DFT results

Task: estimate the r2SCAN+U+rVV10 result for WCl3 (tungsten(III) chloride) (P6_3/mcm, no. 193).
Answer: D_calc 4.77 g cm⁻³ and energy above the convex hull of competing phases 39 meV/atom

Q: What does r2SCAN+rVV10 give for Cs4Fe2O5 (C2, no. 5)?
A: The D_calc is 5.03 g cm⁻³ and the cohesion energy is 4.14 eV per atom.

Task: estimate the DFT-r2SCAN result for EuGe2Rh2 (I4/mmm, no. 139).
Answer: ΔHf -0.90 eV per atom

Task: estimate the DFT-r2SCAN result for Rh3Sn (P63/mmc).
Answer: magnetization M 0.00 μB/atom